When arsenic on the gallium site paired with a gallium vacancy (As_Ga–V_Ga) in zinc-blende GaAs in F-43m, cubic (charge -2, spin 1/2, about Cs symmetry, nucleus: As with 3 Ga at 2.46 Å and 1 As at 2.58 Å, with the most spin) is calculated with HSE06 hybrid DFT, the ⁷⁵As nuclear quadrupole coupling constant is 86.7 MHz, the η_EFG is 0.13, the Voronoi atomic spin population ρ is 0.188 electrons, the spin-up minus spin-down s occupation in the atom's PAW sphere is 0.013 electrons and the PAW-sphere p spin population of the atom is 0.090 electrons.